First-principles data

Mg2NbO3 in C2/m | PBEsol | average distance from the Nb site to its 6 nearest neighbors 2.278 angstrom
Ca3NbO4 in P2/c | r2SCAN | average distance from the Nb site to its 6 nearest neighbors 2.302 angstrom
Nb2S5 in C2/c | r2SCAN | average distance from the Nb site to its 6 nearest neighbors 2.538 angstrom
TiNb2CN2 in Cm | PBEsol | average distance from the Nb site to its 6 nearest neighbors 2.207 angstrom